Calculated properties

r2SCAN+U predicts that CuV5O12 (C2, #5) has a Cu local moment of -0.07 Bohr magnetons.